We ran SevenNet-0 (machine-learned potential) on a neutral Ru vacancy in RuGe [Pm-3m] (32-atom cell, Ru-rich) and found that its formation enthalpy is 0.00 eV. We ran r2SCAN on a neutral sulfur vacancy (site 2 of 3) in TiSnS3Se [P3m1, #156] (biaxially strained by +1.6% in the (0001) plane, supercell of 24 atoms, pure-element chemical potentials) (remark: doubtful: it includes the strain energy of another functional's geometry) and found that its formation enthalpy is 2.60 eV. We ran r2SCAN on a neutral S vacancy in Mg4S2SeTe [Cmmm] (32-atom cell, from the pure elements) (remark: doubtful: it includes the strain energy of another functional's geometry) and found that its formation enthalpy is 4.70 eV. When a neutral vacancy in In [R-3m, #166] (27-atom supercell, elemental reference states) is calculated with PET-OMat-S (machine-learned potential) (remark: doubtful), the formation enthalpy is 0.32 eV. Experimentally, In (I4/mmm) has a vacancy formation energy of 0.48 eV (positron angular correlation). We ran PBEsol on a neutral sulfur vacancy (next to 3 Cd and 1 Hg) in CdHgZnS3 [P3m1, #156] (biaxially strained by +2% in the (0001) plane (ordered-cell indices), supercell of 24 atoms, chemical potentials of the pure elements) and found that its formation enthalpy is 2.70 eV. We ran PBEsol on a neutral boron antisite on the phosphorus site in GaBPAs [R3m, #160] (28-atom supercell, elemental reference states) and found that its formation enthalpy is 1.88 eV. We ran SevenNet-l3i5 (machine-learned potential) on a neutral native iron interstitial in RuFeCl6 [P-31m, #162] (24-atom supercell, elemental reference states) (remark: doubtful: it includes the strain energy of another functional's geometry) and found that its formation enthalpy is 0.62 eV. We ran r2SCAN on a neutral niobium antisite on the tantalum site in ordered Ta0.5Nb0.5N [P-6m2, #187] (48-atom supercell, elemental reference states) and found that its formation enthalpy is -0.16 eV. We ran PBEsol on a neutral niobium antisite on the tantalum site in ordered LiTa0.5Nb0.5O3 [R3, #146] (40-atom supercell, elemental reference states) and found that its formation enthalpy is 0.62 eV. We ran MACE-MPA-0 (machine-learned potential) on a neutral gallium vacancy (site 1 of 2) in ScInGa2O6 [R3, #146] (40-atom supercell, elemental reference states) and found that its formation enthalpy is 7.60 eV. We ran PET-OMat-S (machine-learned potential) on a neutral titanium vacancy (site 1 of 3) in ordered Zr0.25Ti0.75Si0.75Ge0.25 [Pm, #6] (32-atom supercell, elemental reference states) and found that its formation enthalpy is 2.84 eV. When a neutral silver vacancy in MgAg6Cl8 [Fm-3m, #225] (30-atom supercell, elemental reference states) is calculated with SevenNet-0 (machine-learned potential), the formation enthalpy is -0.05 eV. When a neutral Cl vacancy (site 3 of 4) in Cs2SbCl6 [I41/amd] (36-atom cell, from the pure elements) is calculated with PET-OMat-S (machine-learned potential), the formation enthalpy is 1.01 eV. We ran optB88-vdW on a neutral Pd vacancy in PdSe2 [Pa-3] (24-atom cell, Pd-rich) (remark: doubtful: it includes the strain energy of another functional's geometry) and found that its formation enthalpy is 0.31 eV. When a neutral tantalum vacancy in TiTaSi2 [Immm, #71] (biaxially strained by +1% in the (010) plane (ordered-cell indices), supercell of 32 atoms, chemical potentials of the pure elements) is calculated with MACE-MPA-0 (machine-learned potential), the formation enthalpy is 1.17 eV. When a neutral carbon vacancy in 2H-SiC (36-atom simulation cell, C-rich chemical potentials) is calculated with PET-MAD-S 1.6 (machine-learned potential), the formation enthalpy is 4.58 eV.